Task: estimate the rev-vdW-DF2 result for Ge₂Si [I4̄m2] (-2% equibiaxial strain in (110)) (remark: without LO-TO splitting).
Answer: maximum zone-center phonon frequency (no LO-TO splitting) 398 cm-1